Simulation summary

[TASK] KTcO₄ (space group Pnma, no. 62): excess of the minimum direct energy gap over E_g (DFT, TASK functional) = 0.00 eV
[TASK] GaTeBr (space group Pnnm, no. 58): excess of the minimum direct energy gap over E_g (DFT, TASK functional) = 0.11 eV
[TASK] LiSiBO₄ (space group I-4, no. 82): excess of the minimum direct energy gap over E_g (DFT, TASK functional) = 0.44 eV
[TASK] Li₂SnCl₆ (space group P-31m, no. 162): excess of the minimum direct energy gap over E_g (DFT, TASK functional) = 0.06 eV